PET-OMat-S (machine-learned potential) gives TaNbGe [P-62m, #189] a shear modulus (Hill average) of 70.20 GPa, a Young's modulus (Hill average) of 187.1 GPa, an elastic constant C11 of 278.8 GPa, an elastic constant C12 of 154.0 GPa, an elastic constant C13 of 139.2 GPa and an elastic constant C33 of 259.6 GPa.

DFT (r2SCAN) predicts that Na2LiVH6 [Fm-3m, #225] has a density of states within about 0.2 eV of the Fermi level of 0.685 states/eV per atom, a spin polarisation near the Fermi level of 100 % and a largest spin moment on one atom of 1.702 μB.

LAK gives Pb5S2SeTe2 [I4mm, #107] (+2.4% (110) biaxial strain, out-of-plane dimension fixed) a computed band gap of 1.18 eV.

OFR2 gives Ti3WCu2 [P4/mmm, #123] an energy of formation of -0.05 eV/atom.